Formula & Symmetry & System & Functional & Remark & ¹⁴N principal hyperfine coupling constant (smallest in magnitude) [MHz] & Principal component of A(¹⁴N) with the second-largest magnitude [MHz] & ¹⁴N hyperfine A-tensor eigenvalue with the largest absolute value [MHz] & Core-polarization contribution to the ¹⁴N isotropic hyperfine coupling constant [MHz] \\
\hline
wurtzite AlN & - & Ga$_{\mathrm{Al}}$–V$_{\mathrm{N}}$, charge -2, spin 1/2, about Cs symmetry, nucleus: N with 3 Al at 1.85 to 1.86 Å and 1 Ga at 2.06 Å, 4.3 Å from the atom with the most spin, mean of 2 alike & hybrid DFT (HSE06) & - & 6.33 & 6.35 & 8.85 & -0.69 \\
h-BN & #194 & point defect V$_{\mathrm{B}}$, at the measured lattice, charge 0, spin 1/2, about C2v symmetry, nucleus: N with 2 B at 1.40 to 1.41 Å, with the most spin, mean of 2 alike & hybrid DFT (HSE06) & may be spin-contaminated & 29.8 & 33.8 & 149 & -39.1 \\